Computed values

| Formula | Space group | Case | Functional | Remark | CBM effective mass [m0] |
|---|---|---|---|---|---|
| tungsten bronze K2LaNb5O15 | - | - | BEEF-vdW | - | 0.86 |
| SnZnSeTe | P63mc | - | HSE06 hybrid DFT | doubtful | 0.46 |
| C2N2S | Cmce | - | mTASK | - | 1.44 |
| C2N2S3 | Pnma | lattice fixed to that of C2N2Se3 | r2SCAN+D3(BJ) | - | 0.91 |
| B2CO | I-42d | - | r2SCAN meta-GGA | - | 0.44 |
| MgGeO3 | R3 | ordered, space group R3, 88% unlike pairs | r2SCAN meta-GGA | - | 0.34 |
| Cd5HgSSe5 | P3m1 | - | HLE17 | - | 0.14 |
| B5PAs3Sb | R3m | -1% biaxial strain in the (0001) plane | GFN1-xTB (tight binding) | - | 0.38 |